r2SCAN meta-GGA run on LiTiCoSi in F-43m, No. 216 finished: theoretical density = 5.08 g/cm3, E_hull (compound itself excluded from the hull) = -16 meV per atom, E_coh = 4.50 eV per atom
r2SCAN meta-GGA run on MgBi2O in Pmna, No. 53 finished: theoretical density = 8.58 g/cm3, E_hull (compound itself excluded from the hull) = 218 meV per atom, E_coh = 3.55 eV per atom, electronic DOS g(EF) = 0.11 per eV per atom
r²SCAN+rVV10 run on ScIn5O8 in R-3m, No. 166 finished: theoretical density = 6.48 g/cm3, E_hull (compound itself excluded from the hull) = 135 meV per atom, E_coh = 4.92 eV per atom
r²SCAN+rVV10 run on InAsSe in Pnma finished: theoretical density = 5.56 g/cm3, E_hull (compound itself excluded from the hull) = 41 meV per atom, E_coh = 3.22 eV per atom